Computed values

VSnAs2Cl2 (space group P2/m), at 1.5 GPa; LDA; electronic density of states near the Fermi level (within about 0.2 eV): 0.569 states/eV per atom; spin polarisation near the Fermi level: 27.47 %; largest local spin magnetic moment μ_spin: 0.449 μB
Ge4S2SeTe (space group Pm), +2% biaxial strain in the (001) plane; LDA; energy difference ΔE with respect to the unstrained lattice: 4.956 meV per atom; average in-plane stress (tensile positive): 1.916 GPa
AgSbSeTe (space group P3m1), +2% biaxial strain in the (0001) plane; MACE-MPA-0 (machine-learned potential); energy difference ΔE with respect to the unstrained lattice: 4.566 meV per atom; average in-plane stress (tensile positive): 1.327 GPa
HSnPO3, sheet, +1.5% uniaxial strain in its plane, at right angles to a shortest lattice vector; PBEsol (remark: doubtful); electron effective mass: 2.45 mₑ
ordered Sn0.2Si0.8C (space group I-4m2); HSE06; theoretical VBM–CBM gap: 1.9 eV
ordered CoGe0.25Si0.75 (space group R3), +0.5% uniaxial strain along [0001]; PBEsol; volume: 11 A^3/atom
Tl2V3Sc3C2 (space group P-4m2); LDA; electronic density of states near the Fermi level (within about 0.2 eV): 0.618 states/eV per atom; spin polarisation near the Fermi level: -9.79 %; largest local spin magnetic moment μ_spin: 1.155 μB
ordered PtGe0.5Si0.5 (space group P21/m); PBE; lattice constant a: 5.734 Å; b: 3.686 Å; cell parameter along the c axis: 6.114 Å; mass density: 12.62 g/cm³; average nearest-neighbor distance ⟨dNN⟩: 2.459 Å; conventional unit-cell parameter β: 90.34 deg